First-principles data

crystal; space group; method; heat of formation [eV per atom]; measured
cubic CaF2; -; r2SCAN+rVV10; -4.29; formation enthalpy = -4.2155 eV/atom (α, 298 K)
LaTaO2F4; P21/m; r2SCAN+rVV10; -3.86; -
3R-Ta2CS2; R-3m; r2SCAN+rVV10; -1.08; -
Hf3WC4; Cmmm; DFT (r2SCAN); -0.80; -
Sm2Bi4O9; P2; DFT (r2SCAN); -2.09; -
PbTiGeO6; P312; r2SCAN+rVV10; -2.07; -
TlHf3S6; P-62m; DFT (r2SCAN); -1.62; -
Hf4Hg2CN2; P-3m1; r2SCAN+rVV10; -1.19; -
NaTaO2; P6_3/mmc; DFT (r2SCAN); -2.44; -
Cu2Ga; P-62m; DFT (r2SCAN); -0.09; -
Nb3Rh2In2; I4/mmm; r2SCAN+rVV10; -0.20; -
rhombohedral CaUO4; -; r2SCAN+rVV10; -3.52; formation enthalpy = -478.4 kcal/mol (298 K)